Computed values

Crystal; Space group; System; Functional; Remark; Result
aluminum interstitial in amorphous Cu50Ta50; -; initial guess: largest voids, structure relaxed, mean across sites; PBEsol on r2SCAN geometries; "the same calculation in r2SCAN missed its lab check; a learned potential made the glass; single hops understate the barrier to diffusion"; barrier of the easiest single hop 1.09 eV
anatase (TiO2)_8 containing 3 substitutional Te at Ti positions; -; P1, one SQS, σij = 0; r2SCAN+rVV10; "not checked against measurements; the anatase cell is partly reconstructed"; "mean bond length of Te 1.965 Å; shortest bond of Te 1.899 Å; effective coordination number of Te 3.5; largest displacement of Te from its ideal site 0.56 Å; mean bond length of Ti 1.900 Å; shortest bond of Ti 1.784 Å"
reaction MoH2(EtCp)2(g) + 28 N2O(g) → Mo(s) + 14 CO2(g) + 10 H2(g) + 28 N2(g); -; -; CCSD(T) with measured sublimation enthalpies; -; reaction enthalpy at 298 K -83.43 eV
bare a-HfO2; -; "etch step *HfBr + HBr(g) → *HfBr-Br + H (on 1 O) (HBr splitting its H-Br bond; once the site has reacted with 1 HBr), A = 1.19 nm² per surface cell"; HSE06-D3(BJ)//r2SCAN+rVV10; "not checked against measurements; one patch of a glass that a learned potential made"; adsorption energy before reaction (negative if bound) -0.75 eV
clean AlN(10-10); -; "band of the rock of NH2 bonded to Al and N (mixed with the twist of NH2 bonded to Al and N; one mode per cell) at the reacting site after the step N2H4(g) → N2H3* + H* (at two bonded surface atoms (bare Al and bare N)), 1.2 nm² cell"; DFT-PBEsol; "not checked against measurements; the product may have lower forms; rough, from few k-points"; infrared intensity (per cell, summed over both in-plane directions) 160 km/mol
tetragonal P42/nmc HfO2 with Ce substituting 12.5% of the cations; -; coherent with the (111) plane of the polar phase at -2% biaxial strain, in its own most stable orientation, one SQS supercell (Hf28Ce4O64); r2SCAN+rVV10; "not checked against measurements; the tetragonal cell is distorted, and is tetragonal only on average"; computed band gap (counting any defect levels) 2.43 eV
carbon ingress at the Co/Si-terminated (110) face of CoSi2; -; 1.2 C nm⁻², initial state: lowest-energy site ≤ 2.15 Å deep, final state: lowest-energy site 2.15–4.3 Å deep; BEEF-vdW + harmonic transition-state theory on rescaled rev-vdW-DF2 geometries and vibrations; "not checked against measurements; a lower route may have been missed"; "log10 of the rate constant in s⁻¹ (200 °C) -1.8; log10 of the rate constant in s⁻¹ (300 °C) 0.8; log10 of the rate constant in s⁻¹ (400 °C) 2.6"
amorphous InGaZnO4 generated with a cooling rate of 3 K/ps; -; "O atom (bonded to 1 In, 1 Ga and 2 Zn; 2.96 Å from the defect) at an O vacancy holding one H (charge -1; as H on metal; the missing O was bonded to 2 Ga and 1 Zn; nearest metals Ga at 1.6 Å, Zn at 1.7 Å, Ga at 2.1 Å, Ga at 3.1 Å and Zn at 3.5 Å)"; HSE06 on r2SCAN geometries; "such values missed their lab check; a learned potential made the glass; it may ionize in a larger cell; metals trap two of the electrons, and in HSE06 such forms are almost never as stable as charge +1; the sign means little, as η is near 1"; quadrupole coupling C_Q of ¹⁷O 2.16 MHz
CaSi2; R-3m; Ca vacancy defect; DFT (r2SCAN); -; relaxation volume (96-site supercell) -2.1 Å³
initially bare wurtzite ZnO(10-10) after O → 2 F substitution of 4.5 O per nm²; -; reaction O(surface) + 2 HF(g) → 2 F(surface) + H2O(g), A = 1.34 nm² per surface cell; HSE06//r2SCAN+rVV10; not checked against measurements; "mean reaction energy (from zero up to this coverage) -1.44 eV; mean reaction energy (from 3.0 per nm² up to this coverage) -1.20 eV"
H replacing O in the TiN(001) / a-Al2O3 / TiN(001) stack with 5.2 O atoms per nm² in excess; -; interface 1, 1.8 Å from the electrode's outermost plane, site bonded to 2 Al and 1 Ti, 8.6×10¹³ /cm²; DFT-PBEsol; "one site in one model; not checked against measurements"; formation energy at the electrode's Fermi level (against H2 molecules and O2 molecules) 4.37 eV
P21/c ZrO2 with 6.25% of the cations replaced by Sr, charge-balanced by O vacancies at 3.12% site concentration; -; zero stress, one Zr30Sr2O62 special quasirandom structure (SQS); DFT-PBEsol; not checked against measurements; energy relative to the polar Pca21 phase -17.2 meV per formula unit
amorphous In-Ga-Zn oxide (In:Ga:Zn = 1:2:1); -; "Ga atom (with a share of the trapped electrons; neighbours O at 1.86, 1.99, 2.03 and 2.07 Å; nearest metal Ga at 2.61 Å; 1.84 Å from the defect) at an O vacancy (charge 0; the missing O was bonded to 3 Ga; nearest metals Ga at 1.6 Å, Ga at 1.8 Å, Ga at 2.4 Å, Zn at 2.7 Å and Ga at 3.5 Å)"; DFT (r2SCAN); "such values missed their lab check; a learned potential made the glass"; "quadrupole coupling C_Q of ⁷¹Ga 19.8 MHz; field-gradient asymmetry η 0.82"
H-covered 4H-SiC(0001) with bilayer steps, apart from the reacting sites; -; "reaction H2O(g) → OH* + H* (dissociative adsorption; OH goes to the Si atom and H to the C atom) at an atom of a step's edge and a top atom bonded to it (bare C and bare Si), lateral cell area of 2.62 nm²"; r2SCAN+rVV10; not checked against measurements; "adsorption energy before reaction (negative if bound) -1.31 eV; reaction energy (from the separated reactants to the product) -4.03 eV"
amorphous Ga-Zn oxide (Ga:Zn = 1:2); -; "Zn atom (neighbours O at 1.85, 1.94 and 2.09 Å; H at 1.83 Å; nearest metal Zn at 2.69 Å; 1.83 Å from the defect) at an O vacancy holding two H (charge +2; as one H on metal and a hydroxyl; the missing O was bonded to 1 Ga and 3 Zn; nearest metals Ga at 1.9 Å, Zn at 1.9 Å, Zn at 2.1 Å, Zn at 2.8 Å and Zn at 3.3 Å)"; HSE06 on r2SCAN geometries; "such values missed their lab check; a learned potential made the glass"; "quadrupole coupling C_Q of ⁶⁷Zn -37.2 MHz; field-gradient asymmetry η 0.36"
one extra Mg atom in phosphosilicate glass whose P:Si atomic ratio is 1:8; -; charge state q = 0, lowest-energy site per supercell, averaged over supercells; DD-PBE0 on r2SCAN geometries; "not checked against measurements; the glass is a bond-switching model"; solution energy (against a free Mg atom) -2.64 eV
reaction Ni(CH2CHCH)* → Ni* + CH2CHCH* on Ni-terminated δ-Ni2Si(100) (axes b < a < c); -; -; rev-vdW-DF2; this method puts whole depositions too far uphill; reaction energy (each species adsorbed separately) 0.13 eV
rhombohedral InGaZnO4 (R3m) with Nb substituting for 11.1% of the Zn (1.4×10²¹ dopants per cm³); -; layered Ga/Zn ordering, periodically repeated neutral impurities, r2SCAN lattice of the pure host crystal, spin-orbit coupling not included; TASK on r2SCAN geometries; not checked against measurements; Fermi level above the conduction band edge (undoped host with as many electrons in jellium) 1.261 eV
TaN; P-62m; O at an interstitial site, 1 bar O2 atmosphere, in the absence of compound formation; PBEsol on rescaled r2SCAN geometries; "not checked against measurements; beyond the dilute limit, so only a formal value"; "log10 of the solubility in O atoms per host atom (100 °C) 23.8; log10 of the solubility in O atoms per host atom (400 °C) 10.8; log10 of the solubility in O atoms per host atom (800 °C) 4.8"
IrH(PF3)4/SiH2I2 thermal ALD process for IrSi on Si-terminated IrSi(011) (b < a < c); -; doses: 10 Pa for 2 s then 100 Pa for 10 s, with 5 s purges; a mean-field microkinetic model on r2SCAN+rVV10//rev-vdW-DF2 (worse than guessing on published processes); "this model missed its lab check; growth from the precursor alone may be false; saturation is unsure, as dense layers rebuild the surface; no growth of IrSi, with solid SiP favoured; that may be false, as this functional puts deposition too far uphill"; "net Ir growth per cycle (200 °C) 0.00 atoms/nm²; net Si growth per cycle (200 °C) 0.00 atoms/nm²; net Ir growth per cycle (300 °C) 0.00 atoms/nm²; net Si growth per cycle (300 °C) 0.00 atoms/nm²"
O-loss channel forming CoO⁻ in DEA to gaseous CoO2; -; -; ωB97M-V//ωB97X-D3(BJ); "not checked against measurements; a ground state's spin is unsure; spin-contaminated"; thermochemical threshold energy at 0 K 1.81 eV
bare Rh(111) surface; -; adsorbed product of the step N2H4 → NH2* + NH2* (N2H4 dissociates at its N-N bond), adsorbate coverage of 1.01 per nm²; r2SCAN on r2SCAN+rVV10 geometries; the product may have lower forms; work function with the adsorbate 4.24 eV
Cu2O(100) surface bearing 5.6 bridging OH groups per nm², representing the native oxide of copper; -; bis(2,4-dimethylpentadienyl)ruthenium adsorbed, slab cell with a surface area of 1.43 nm²; transition-state theory on HSE06-D3(BJ)//r2SCAN+rVV10; not checked against measurements; "Arrhenius activation energy of molecular desorption (250 °C) 1.00 eV; log10 of the rate constant of molecular desorption in s⁻¹ (150 °C) 5.9; log10 of the rate constant of molecular desorption in s⁻¹ (250 °C) 8.2; log10 of the rate constant of molecular desorption in s⁻¹ (350 °C) 9.7; log10 of the rate constant of molecular desorption in s⁻¹ (450 °C) 10.8"
loss of one H atom from adsorbed BHOH to the Ru(0001) surface, leaving BOH* and H*; -; -; harmonic transition-state theory on r2SCAN+rVV10//rev-vdW-DF2; "the same calculation in rev-vdW-DF2 missed its lab check on barriers; a bond is so stretched that an adsorbate may be little more than its pieces"; "log10 of the forward rate constant in s⁻¹ (200 °C) 13.0; log10 of the forward rate constant in s⁻¹ (300 °C) 13.1; log10 of the forward rate constant in s⁻¹ (400 °C) 13.1"
Cl atom loss from gaseous WCl4Br to form WCl3Br; -; -; PBE0-D3(BJ)//ωB97X-D3(BJ); not checked against measurements; bond dissociation energy at 0 K 2.77 eV
amorphous SiO2 with 4.1 OH groups/nm²; -; "C atom (in C4H12N2Zr; bonded to 3 H and N; one of 4 alike) of the adsorbed product of the step O-H* + O-Zr(NMe2)3* → (O)2Zr(NMe2)2* + HNMe2 (earlier: Zr(NMe2)4 binds at O-H and loses NMe2 as HNMe2), adsorbate coverage of 0.69 per nm²"; r2SCAN on r2SCAN+rVV10 geometries; "one small patch, and a learned potential made the glass; the surface is metastable, as it has a lower form; the product may have lower forms"; "Bader charge of C (ground state) 0.42 e; Bader charge of C (with the core hole, counting its charge) -0.74 e; adsorbate's gain of Bader electrons with the core hole (which overstates the charge transfer) 0.11; range of the initial-state C 1s shifts over the like atoms (highest less lowest) 0.31 eV"
reaction AlCl3F(a) → AlCl3(a) + F(a) on Al-terminated γ-TiAl(110); -; -; harmonic transition-state theory on rev-vdW-DF2; this method missed its lab check on barriers; "log10 of the forward rate constant in s⁻¹ (200 °C) 10.0; log10 of the forward rate constant in s⁻¹ (300 °C) 10.5; log10 of the forward rate constant in s⁻¹ (400 °C) 10.9; log10 of the backward rate constant in s⁻¹ (300 °C, per site at unit coverages) 10.1"
anatase (TiO2); -; substitutional Mg impurity at the Ti site, charge 0, atom: O with 1 O at 1.51 Å and 2 Ti at 1.96 to 2.03 Å, 2.5 Å from the defect; r2SCAN ΔSCF; "such values missed their lab check; metastable, as the same atoms form a lower defect"; "core-level O 1s binding-energy shift (relative to the perfect crystal) 2.49 eV; initial-state part of the O 1s shift (relative to the perfect crystal) 2.16 eV; final-state (screening) part of the O 1s shift (relative to the perfect crystal) 0.33 eV"
Al(CH3CH(CH2)CH3)2(acac) adsorbed on Al-terminated RuAl(100); -; acac: acetylacetonate; detailed balance with unit sticking on r2SCAN+rVV10//rev-vdW-DF2; the same calculation in rev-vdW-DF2 missed its lab check on binding energies; "log10 of the desorption rate constant in s⁻¹ (200 °C) -9.8; log10 of the desorption rate constant in s⁻¹ (300 °C) -4.4; log10 of the desorption rate constant in s⁻¹ (400 °C) -0.7"
gaseous (1,5-cyclooctadiene)(ethylcyclopentadienyl)iridium (Ir(EtCp)(cod)); -; Ir atom (bonded to 9 C), free gas-phase molecule; RPBE ΔSCF on r2SCAN+rVV10 geometries; "its lab check passed, but lacked some of these elements; less sure for a transition metal in a compound"; core-level Ir 4f7/2 binding-energy shift (relative to Ir bonded to 6 O in gaseous Ir(acac)3) -0.66 eV
added carbon atom in amorphous WSi2; -; in one cell, at the most stable site, with nearby atoms Si 1.89, Si 1.91, Si 1.91, W 2.14, W 2.15 Å away, without zero-point energy; DFT (r2SCAN); "not checked against measurements; a cell of the glass isn't fully settled; a learned potential made the glass"; solution energy at the most stable site (per atom, from diamond) 0.02 eV
bare W(110); -; "reaction [CH2O]* + Ru(EtCp)2 → EtCp* + [CH2O]Ru(EtCp)* (Ru(EtCp)2 = bis(ethylcyclopentadienyl)ruthenium) at a full inhibitor layer of trimethoxy(propyl)silane (bound by Si(nPr)(OMe)3 → SiC5H13O2* + CH2O* + ½ H2; 2.0 per nm²), 1.48 nm² cell, gas at 10 Pa"; transition-state theory on r2SCAN+rVV10; "not checked against measurements; from a constrained structure, not a true saddle; the final products' energy is unknown; with estimated vibrations"; "log10 of the net rate per site in s⁻¹, ignoring competing reactions (150 °C) -55.5; log10 of the net rate per site in s⁻¹, ignoring competing reactions (250 °C) -45.2; log10 of the net rate per site in s⁻¹, ignoring competing reactions (350 °C) -38.2"